Simulation summary

## H/Si(100)-(2×1) (1 ML, one H per dimer atom), Cl atom (in Cl2HMoO; bonded to Mo; one of 2 alike) of reacted MoO2Cl2 (split into Cl2HMoO (with H from the slab, on Si) and O (on Si)), adsorbed at a surface density of 0.85 × 10¹⁴ per cm²
HSE06 ΔSCF on r²SCAN+rVV10 geometries results
remark: its lab check passed, but had no case like this; other products may be lower; less sure, as electrons probably drifted into a level that the hole pulls down
chlorine 2p3/2 ionisation energy referred to the adsorbate-free surface's vacuum level after calibration against a single measured line: 203.78 eV

## isolated slab with 5 metal-atom layers built from bulk P21/c HfO₂ in the (111) orientation, H₂O coverage of 3 per 49 Å² on each side
r²SCAN+rVV10 results
remark: not checked against measurements; sensitive to the arrangement of H
magnitude of the vacuum-level offset between the two faces: 0.00 eV
ionisation potential shift relative to the clean slab (measured from the bulk valence band maximum, averaged over the two faces): -0.69 eV

## amorphous Al2O3 with 7.2 OH per nm², reaction [C2H5O]* + HfCl4 → Cl* + [C2H5O]HfCl3 at a full inhibitor layer of ethanol (bound by EtOH + OH* → C2H5O* + H2O; 5.4 per nm²), less one molecule per cell,, 1.11 nm² cell
optB88-vdW//r²SCAN+rVV10 results
remark: not checked against measurements; from a constrained structure, not a true saddle; one patch of a glass that a learned potential made; the products lie above the transition state; the slab has a lower form
saddle-point energy relative to the isolated reactants: -0.49 eV

## beta-silicon nitride (P6₃/m, No. 176), C-B pair (C_{N}–B_{Si}), charge +1, spin 1/2, on the N site with 3 Si at a mean 1.73 Å, about C1 symmetry, nucleus: Si with 4 N at 1.71 to 1.91 Å, 2.81 Å from the atom with the most spin
r²SCAN on HSE06 geometries results
N↑ − N↓ in the atom's Voronoi cell: 0.022 electrons

## polar orthorhombic ZrO₂ (No. 29) with Al on 12.5% of cation sites, filling adjacent cation planes perpendicular to the b axis one after another, and compensating vacancies on 3.12% of O sites, zero stress, Zr₂₈Al₄O₆₂ supercell, single domain, axis 1 ∥ long axis, axis 3 ∥ P (fluorite reference)
HSE06 hybrid DFT results
remark: not checked against measurements; the polar phase is strongly distorted
elastic tensor component C11: 276 GPa
elastic tensor component C22: 396 GPa
elastic tensor component C33: 400 GPa
elastic tensor component C23: 127 GPa
elastic tensor component C13: 86 GPa
elastic tensor component C12: 104 GPa

## non-crystalline In-Zn oxide of metal composition In:Zn = 1:1, Zn atom (bonded to 5 O; 3.99 Å from the defect) at an O vacancy holding one H (charge +1; as H on metal; the missing O was bonded to 3 In and 1 Zn; nearest metals Zn at 1.9 Å, In at 2.2 Å, In at 2.6 Å, In at 2.7 Å and Zn at 2.7 Å)
LAK on r²SCAN geometries results
remark: such values missed their lab check; a learned potential made the glass
electric quadrupole interaction constant C_Q(⁶⁷Zn): 23.1 MHz

## dimerized (100) surface of Si₀.₅Ge₀.₅ with (2×1) periodicity and one hydrogen atom adsorbed on each dimer atom, C atom (in C4H9O; bonded to 2 H, O and C) of reacted butanal (turned into C4H9O (with H from the slab, on Si)), adsorbed at a surface density of 0.82 × 10¹⁴ per cm²
PBEsol ΔSCF on r²SCAN+rVV10 geometries results
remark: not checked against measurements; one random arrangement of the alloy; other products may be lower
core-level C 1s binding-energy shift (relative to C bonded to H, O and C in gaseous butanal): -2.91 eV

## clean Cu(111), Cl atom (bonded to 3 Cu of the surface) of the adsorbed product of the step MoO2Cl2 → MoO2Cl* + Cl*, adsorbed at a surface density of 1.14 × 10¹⁴ per cm²
r²SCAN ΔSCF on r²SCAN+rVV10 geometries results
remark: its lab check passed, but had no case like this; the product may have lower forms
Cl 2p3/2 core-level binding energy relative to E_F (calibrated against one experimental peak): 198.30 eV

## Ir(111), with a quarter layer of O in fcc hollows (2×2), C atom (bonded to 2 H and 2 C; one of 2 alike) of intact adsorbed BuSH, coverage 0.98 per nm²
r²SCAN+rVV10 results
smallest bond length d(C–H): 1.09 Å
d_max(C–H): 1.10 Å
d_min(C–C): 1.52 Å
largest bonded C–C distance: 1.53 Å
vertical offset Δz from the highest non-H atom of the pre-adsorption surface: 2.8 Å

## dissociation of SiHCl₂* into SiHCl* and Cl* on the Si-terminated TiSi(210) surface (lattice parameters b < c < a)
r²SCAN+rVV10//rev-vdW-DF2 results
remark: not checked against measurements
ΔE of reaction with adsorbates at infinite separation: -0.05 eV

## methylated amorphous SiO₂ with 2.8 × 10¹⁴ Si-CH₃/cm² and 1.4 × 10¹⁴ OH/cm² (SiOCH model), reaction O-H* + APTES → O-Si(OEt)2(C3H8N)* + EtOH (APTES = (3-aminopropyl)triethoxysilane), surface cell area 1.45 nm², p = 10 Pa
transition-state theory on ωB97M-V//r²SCAN+rVV10 results
remark: r2SCAN+rVV10 missed its lab check on sticking probabilities; one patch of a glass that a learned potential made; the slab may have a lower form
activation energy of the reaction from the adsorbed state, from the local Arrhenius slope at 250 °C: 1.19 eV
base-10 logarithm of the unimolecular rate constant from the adsorbed state in s⁻¹ at 250 °C: -0.3
log10 of the rate constant of the reverse reaction in s⁻¹ at 250 °C: 2.8
log10 of the reaction probability at 250 °C: -8.1

## [Co(HO₂)(H₂O)₅]2+ cation in aqueous media, octahedral, quintet, ligand bound by 1 O, protonated at O; ligand, in any protonation state: peroxide
B3LYP-D4/C-PCM with no outer waters results
remark: a ligand is largely a radical, so the oxidation state is only formal
maximum harmonic frequency ω_max: 3823 1/cm